{"formula": "*CH2C(CH2)NH2 → *CH2C(CH2)NH + *H on theta-CuAl2(001) (Al-terminated)", "xc": "harmonic transition-state theory on r²SCAN+rVV10//rev-vdW-DF2", "remark": "the same calculation in rev-vdW-DF2 missed its lab check on barriers; the surface itself rearranges", "log10 of the backward rate constant in s⁻¹ (300 °C, per site at unit coverages)": -2.1}
{"formula": "a Ga vacancy with added H near the interface of amorphous HfO2 on amorphous InGa3Zn2O8", "case": "3.0 Å into the amorphous InGa3Zn2O8 from interface 1", "xc": "hybrid DFT (HSE06)", "remark": "one site in one model; a metastable level; the glass itself may hold the carrier; the passivant doesn't stay bonded at the defect; the defect moves or rebonds away from this site; includes a wider rearrangement of the stack; its depth differs with its charge; this method missed its lab check", "transition level above valence band of amorphous InGa3Zn2O8 (+2/+1) [eV]": 0.70}
{"formula": "*CH3C(O)2CHC(C)O + *O → *CH3C(O)2CC(C)O + *OH on Mo(110)", "xc": "rev-vdW-DF2", "remark": "this method missed its lab check", "activation barrier from the separately adsorbed reactants [eV]": 2.10}
{"formula": "a-In–Ga–Zn–O with cation ratio In:Ga:Zn = 3:1:2", "case": "Ga atom (bonded to 4 O; 3.07 Å from the defect) at an O vacancy holding one H (charge +1; as H on metal; the missing O was bonded to 2 In and 2 Zn; nearest metals Zn at 1.9 Å, In at 2.1 Å, In at 2.9 Å, Zn at 3.1 Å and Ga at 3.1 Å)", "xc": "LAK on r²SCAN geometries", "remark": "such values missed their lab check; a learned potential made the glass", "quadrupole coupling C_Q of ⁷¹Ga [MHz]": 15.6}
{"formula": "rhombohedral Sb2Te3", "sg": "R-3m", "case": "interstitial carbon", "xc": "hybrid DFT (HSE06)", "distance from the C atom to its nearest neighbour, Te (charge -2) [Å]": 2.11}
{"formula": "Ti at the coincidence interface of Mo(110) with bcc Ta(110)", "case": "substituting on the most compressed Mo site, one solute atom per 0.63 nm², matched at 9:8 surface cells, rotated by 19.5°, Ta strained by 1.1% and 1.1%", "xc": "DFT (r2SCAN)", "remark": "not checked against measurements; an idealized interface, with no sites tried inside the Ta; an atom of the conductor has entered the other material", "segregation energy from a substitutional site in bulk Mo (negative if bound) [eV]": 0.14}
{"formula": "a-In–Ga–Zn–O with cation ratio In:Ga:Zn = 10:1:1", "case": "In atom (bonded to 6 O; 3.84 Å from the defect) at an O vacancy holding one H (charge -1; as H on metal; the missing O was bonded to 4 In; nearest metals In at 1.7 Å, In at 1.9 Å, In at 2.2 Å, In at 3.1 Å and In at 3.7 Å)", "xc": "DFT (r2SCAN)", "remark": "not checked against measurements; a learned potential made the glass; it may ionize in a larger cell; metals trap two of the electrons, and in HSE06 such forms are almost never as stable as charge +1; without the cell's charged background, about 0.2 eV higher per unit of positive charge; with the core hole its sign may differ", "initial-state In 1s binding-energy shift (relative to its element's mean in the defect-free film) [eV]": -0.05, "initial-state In 1s binding-energy shift (relative to the same atom without the defect) [eV]": -0.05}
{"formula": "gas-phase ion-pair formation e⁻ + MoEtCl3 → MoCl3⁻ + C2H5⁺ + e⁻", "xc": "CCSD(T)//ωB97X-D3(BJ)", "remark": "not checked against measurements", "thermochemical threshold energy at 0 K [eV]": 7.81}
{"formula": "Pb", "sg": "Fm-3m", "case": "slip by 1/6[11-2] on (111), beside an intrinsic fault, as in twinning", "xc": "LDA on r²SCAN geometries", "remark": "not checked against measurements", "unstable stacking fault energy (relaxed only along the normal, relative to the perfect crystal) [mJ/m²]": 70.7, "fault energy after the whole slip (relaxed only along the normal, relative to the perfect crystal) [mJ/m²]": 45.5}
{"formula": "an adlayer of NO on Ni/Si-terminated NiSi(010) (axes b < a < c)", "case": "1.16 nm² cell", "xc": "harmonic free energies on RPBE//rev-vdW-DF2", "remark": "not checked against measurements; rough, and ignores reactions", "equilibrium coverage (200 °C, under 10 Pa of NO) [per nm²]": 3.5, "equilibrium coverage (300 °C, under 10 Pa of NO) [per nm²]": 3.5, "equilibrium coverage (400 °C, under 10 Pa of NO) [per nm²]": 3.5}
{"formula": "cubic NiAl", "sg": "Pm-3m", "case": "off-center O on Ni's site", "xc": "PBEsol + defect scattering theory", "remark": "not checked against measurements", "residual resistivity in the dilute limit [μΩ cm per at.%]": 11.8}
{"formula": "CF2 on clean Si(100)-p(2×2) with buckled dimers", "case": "non-dissociative adsorption, θ = 0.85 nm⁻²", "xc": "RPA@PBEsol//r²SCAN+rVV10", "remark": "not checked against measurements", "adsorption energy (negative if bound) [eV]": -2.12}